When Pd11Ag24Te (P1) is calculated with r²SCAN, the shear modulus is 34 GPa and the Young's modulus is 94 GPa. We ran r²SCAN on ErIr3B (Pm-3m, #221) and found that its shear modulus is 120 GPa and its Young's modulus is 310 GPa. We ran r²SCAN on TlSr2MoReTcO12 (C2/c) and found that its shear modulus is 22 GPa and its Young's modulus is 57 GPa. In experiments on Ir (fcc, Fm-3m), the shear modulus is 210 GPa (293 K) and the Young's modulus is 530 GPa (298 K, annealed). We ran r²SCAN on Ir (C2/m, #12) and found that its shear modulus is 153 GPa and its Young's modulus is 388 GPa. When WZnAl2 (I4/mmm, #139) is calculated with r²SCAN, the shear modulus is 120 GPa and the Young's modulus is 290 GPa. When Lu6Y6Ni2CuGa3Ge6 (Pm) is calculated with r²SCAN, the shear modulus is 46 GPa and the Young's modulus is 115 GPa. We ran r²SCAN on ZrGe2 (Cmcm, #63) and found that its shear modulus is 79 GPa and its Young's modulus is 193 GPa. When Na3VO4 (Pmn21) is calculated with r²SCAN, the shear modulus is 17 GPa and the Young's modulus is 47 GPa. We ran r²SCAN on Rb2Ni9In11 (R-3m, #166) and found that its shear modulus is 26 GPa and its Young's modulus is 62 GPa. When La2MgNi2 (P4/mbm, #127) is calculated with r²SCAN, the shear modulus is 21 GPa and the Young's modulus is 56 GPa. When B3AsP2 (P3m1, #156) is calculated with r²SCAN, the shear modulus is 161 GPa and the Young's modulus is 361 GPa. When CsNb7W2Si18N36 (P-6m2, #187) is calculated with r²SCAN, the shear modulus is 42 GPa and the Young's modulus is 104 GPa. We ran r²SCAN on LiReO4 (P-1, #2) and found that its shear modulus is 17 GPa and its Young's modulus is 42 GPa. We ran r2SCAN+rVV10 on PrC12Br2 (Fmmm) and found that its shear modulus is 62 GPa and its Young's modulus is 153 GPa. When YB3O6 (P21/c, #14) is calculated with r2SCAN+rVV10, the shear modulus is 60 GPa and the Young's modulus is 158 GPa. We ran r²SCAN on CoNi2Ga3 (P-3m1) and found that its shear modulus is 62 GPa and its Young's modulus is 165 GPa. We ran r²SCAN on HfMnB4 (Cmmm, #65) and found that its shear modulus is 208 GPa and its Young's modulus is 484 GPa. When Sc6As5S (C2/m) is calculated with r²SCAN, the shear modulus is 65 GPa and the Young's modulus is 159 GPa. When NbTe4 (P4/ncc, #130) is calculated with r2SCAN+rVV10, the shear modulus is 26 GPa and the Young's modulus is 64 GPa. We ran r²SCAN on LiRh7O12 (R3, #146) and found that its shear modulus is 83 GPa and its Young's modulus is 220 GPa. When BiNb3O9 (P21/m) is calculated with r²SCAN, the shear modulus is 75 GPa and the Young's modulus is 186 GPa. When KBaScPoO6 (P4/nmm, #129) is calculated with r²SCAN, the shear modulus is 84 GPa and the Young's modulus is 207 GPa. We ran r²SCAN on NaFe4As2 (P42/mnm, #136) and found that its shear modulus is 47 GPa and its Young's modulus is 119 GPa. When KHf2TiN4 (Pm, #6) is calculated with GGA-PBEsol, the shear modulus is 102 GPa and the Young's modulus is 254 GPa.